{"formula": "BaLaMnO4", "sg": "Pnma", "xc": "r²SCAN+U", "shear elastic modulus [GPa]": 63.6, "modulus of elasticity in tension [GPa]": 163, "Poisson's ratio": 0.28, "mass density [g/cm³]": 6.38, "bulk modulus (K) [GPa]": 126, "universal elastic anisotropy index": 0.09}
{"formula": "BaSeF", "sg": "#12", "xc": "r²SCAN+SOC", "E_g (r2SCAN+SOC) [eV]": 2.15}
{"formula": "Sr2PdUO6", "sg": "#12", "xc": "DFT-r2SCAN", "first-neighbor distance r(U–O) [Å]": 1.98, "first-neighbor distance r(Pd–O) [Å]": 2.02, "first-neighbor distance r(Sr–O) [Å]": 2.43}
{"formula": "Sc4Ti2Ge3N3", "sg": "#15", "xc": "DFT-HSE06", "calculated band gap E_g [eV]": 0.00}
{"formula": "La3Cu3Ga8", "sg": "#71", "xc": "DFT-r2SCAN", "5d-projected electron count per La site in the occupied bands": 2.3, "barycentre of the filled part of the La 5d band referenced to the Fermi energy [eV]": -2.77, "4f-projected electron count per La site in the occupied bands": 0.2, "barycentre of the filled part of the La 4f band referenced to the Fermi energy [eV]": -1.91, "3d-projected electron count per Cu site in the occupied bands": 9.7, "barycentre of the filled part of the Cu 3d band referenced to the Fermi energy [eV]": -3.27}
{"formula": "Fe5Ir7", "sg": "#65", "xc": "DFT-r2SCAN", "remark": "metallic, and in good metals electrons carry most of the heat", "B/G ratio": 1.94, "longitudinal acoustic velocity [km/s]": 5.14, "shear sound velocity [km/s]": 2.84, "Debye sound velocity v_D [km/s]": 3.17, "Debye temperature θ_D [K]": 397, "minimum lattice contribution to the thermal conductivity [W/(m·K)]": 1.1}
{"formula": "CuCrSnTe4", "sg": "#74", "xc": "r²SCAN+rVV10", "normalized volume derivative of the magnetic moment, (V/M)(dM/dV)": 0.67, "bulk modulus (K) [GPa]": 58.5}
{"formula": "KAgHfSe2S", "sg": "#11", "xc": "r²SCAN+rVV10", "effective mass of electrons along the crystallographic b axis [mₑ]": 0.33, "effective electron mass at 4° to the a direction [mₑ]": 0.74, "electron effective mass at 4° from the normal to the ab plane [mₑ]": 3.9}